First-principles data

crystal	space group	system	theory	remark	result	experiment
B1 ZrN	-	(110) face, film thickness 11.2 Å	LDA	-	work function 3.2 eV	ZrN (Fm-3m): work function = 3.9 eV
ScGaAl₂P₄	P4/mmm	(110) face, film thickness 5.2 Å	WC	doubtful: it includes the strain energy of another functional's geometry	surface energy 0.6 J/m2	-
θ-Al2Cu	I4/mcm	(100) surface, 15.2 Å film	LDA	-	density of states within about 0.2 eV of the Fermi level 0.376 states/eV per atom	-
Pb₂TeS	P4/mmm	(110) face, film thickness 9.5 Å	TPSS	-	computed band gap 0.4 eV	-
Hf2Zr3N5	C2/m	-	PBEsol	-	shortest distance between two atoms 2.233 Å	-
PdNb₂S₆	C2/m	-	PBE+D3(BJ)	-	lattice constant a 11.54 Å; lattice constant b 3.233 Å; lattice constant c 9.798 Å; density 4.849 g/cm³; mean distance to the nearest neighbour 2.399 Å; β of the conventional cell 114.8 °	-
YLuO₃	R32	-	HSE06	-	computed widest gap near the Fermi level 5.971 eV; computed gap between filled and empty levels 5.971 eV	-
Ga₂PAs	P3m1	neutral As interstitial, supercell of 36 atoms	PBEsol	doubtful: the moment doesn't fit the electron count, so bands are partly filled on this k-mesh	net spin moment of the cell 0.750 μB; largest spin moment on one atom 0.192 μB	-